Computed values

At the ωB97X-D3(BJ) level, gaseous ReO2Cl3 (name: trichlorodioxorhenium) shows a distance from the rhenium centre to a ligand oxygen atom of 1.667 Å, a minimum center–ligand bond length r(Re–Cl) of 2.287 Å, a longest center-to-ligand Re–Cl distance of 2.305 Å, a smallest Cl–Re–Cl bond angle of 82 degrees, a largest chlorine–rhenium–chlorine bond angle of 163 degrees and a minimum Cl-Re-O angle of 95 degrees.
According to ωB97X-D3(BJ), gaseous ReO2(NH2) (name: amidodioxorhenium) has a distance from the rhenium centre to a ligand oxygen atom of 1.684 Å, a Re–N distance of 1.893 Å, a ∠N–Re–O of 121 degrees and an angle subtended at Re by two O atoms of 119 degrees.
At the ωB97X-D3(BJ) level, gaseous Re(OH)2⁻ (quintet, anion of: dihydroxorhenium) shows a distance from the rhenium centre to a ligand oxygen atom of 2.012 Å and an angle subtended at Re by two O atoms of 176 degrees.
According to ωB97X-D3(BJ), gaseous ReOF3⁺ (doublet, cation of: trifluorooxorhenium) has a Re–O distance of 1.633 Å, a minimum center–ligand bond length r(Re–F) of 1.794 Å, a longest center-to-ligand Re–F distance of 1.802 Å, a smallest F–Re–F bond angle of 94 degrees, a largest fluorine–rhenium–fluorine bond angle of 113 degrees and a minimum F-Re-O angle of 107 degrees.